At the r2SCAN meta-GGA level, La on Mo's site in amorphous MoN (mean over sites) (remark: not checked against measurements; a learned potential made the glass; some hops end in hardly any well; only 1 site gave a value; sites were chosen for an easy hop of the host's atom) shows a ΔE‡ for the hop into a neighboring Mo vacancy of 0.20 eV and a Q − Q_self for the vacancy hop, with Mo as the self-diffusing atom (barrier difference less binding) of -2.17 eV.

At the r2SCAN meta-GGA level, an Sn atom occupying an Mo site in amorphous MoN (site average) (remark: not checked against measurements; a learned potential made the glass; other atoms move most in some hops; sites were chosen for an easy hop of the host's atom) shows a ΔE‡ for the hop into a neighboring Mo vacancy of 0.50 eV.

At the r2SCAN meta-GGA level, an Pt atom occupying an Mo site in amorphous MoN (site average) (remark: not checked against measurements; a learned potential made the glass; sites were chosen for an easy hop of the host's atom) shows a ΔE‡ for the hop into a neighboring Mo vacancy of 0.61 eV.

According to r2SCAN meta-GGA, an Sb atom occupying an Mo site in amorphous MoN (site average) (remark: not checked against measurements; a learned potential made the glass; other atoms move most in some hops; some hops don't start from their lowest state; sites were chosen for an easy hop of the host's atom) has a ΔE‡ for the hop into a neighboring Mo vacancy of 0.54 eV.

According to RPBE on r²SCAN geometries, an Sn atom occupying an Mo site in amorphous Mo2C (site average) (remark: not checked against measurements; a learned potential made the glass; only 2 sites gave a value; sites were chosen for an easy hop of the host's atom) has a ΔE‡ for the hop into a neighboring Mo vacancy of 0.51 eV.